First-principles data

Crystal	Case	Method	Remark	Arrhenius activation energy of molecular desorption at 250 °C [eV]	150 °C rate constant for desorption as the intact molecule, as log10(k/s⁻¹)	250 °C rate constant for desorption as the intact molecule, as log10(k/s⁻¹)	350 °C rate constant for desorption as the intact molecule, as log10(k/s⁻¹)
NH2/NH-terminated amorphous Si3N4 (4.3 NH2/nm², 4.3 NH/nm²)	(cyclopentadienyl)tris(dimethylamido)hafnium adsorbed on a full inhibitor layer of butyltrihydroxysilane (bound by Si(nBu)(OH)3 + NH2* → SiC4H11O3* + NH3; 3.4 per nm²), less one molecule per cell,, 1.16 nm² surface unit cell	transition-state theory on HSE06-D3(BJ)//r2SCAN+rVV10	not checked against measurements; one patch of a glass that a learned potential made; the reference layer relaxed to a lower form; the slab has a lower form; with estimated vibrations	1.05	6.6	9.0	10.6